At the Boltzmann equation in the hybrid HSE06 level, A-type Y$_{2}$O$_{3}$ (temperature: 300) shows a mean lattice thermal conductivity at 300 K by the Boltzmann equation in HSE06 of 5.08 W/(m K), a lattice thermal conductivity in its worst direction at 300 K by the Boltzmann equation in HSE06 of 5.03 W/(m K), a ratio of the best direction's lattice thermal conductivity to the worst's at 300 K by the Boltzmann equation in HSE06 of 1.01, a mean width of the phonons, as a share of their frequency, at 300 K by the Boltzmann equation in HSE06 of 3.93 % and a share of the lattice thermal conductivity that is tunnelling between modes at 300 K by the Boltzmann equation in HSE06 of 7.38 %. Experiment gives Y2O3 (Ia-3) a thermal conductivity of 14 W/(m K) (293 K).

According to r2SCAN+rVV10, LuPdP (space group Pnma) has a bulk modulus of 139 GPa.

At the Boltzmann equation in r2SCAN, with Ca's mass set to 87.6 level, Ca$_{2}$Hf$_{7}$O$_{16}$ (space group R$\bar{3}$) (temperature: 300, mass of: Ca, mass: 87.6) shows a mean lattice thermal conductivity at 300 K by the Boltzmann equation in r2SCAN, with one element's mass changed of 4.65 W/(m K), a lattice thermal conductivity in its best direction at 300 K by the Boltzmann equation in r2SCAN, with one element's mass changed of 4.69 W/(m K), a lattice thermal conductivity in its worst direction at 300 K by the Boltzmann equation in r2SCAN, with one element's mass changed of 4.63 W/(m K), a ratio of the best direction's lattice thermal conductivity to the worst's at 300 K by the Boltzmann equation in r2SCAN, with one element's mass changed of 1.01, a mean lattice thermal conductivity with one isotope of each element at 300 K by the Boltzmann equation in r2SCAN, with one element's mass changed of 4.66 W/(m K) and a mean width of the phonons, as a share of their frequency, at 300 K by the Boltzmann equation in r2SCAN, with one element's mass changed of 2.86 %.

According to r2SCAN, the (001) surface of Zr$_{2}$Ti$_{2}$C$_{3}$ (space group C2/m) has a work function of 3.37 eV.